DFT results

crystal  space group  case  theory  volume per atom [Å^3/atom]
Ag2Ni3SbO8  R-3m  at 4 GPa  DFT-PBEsol  11.0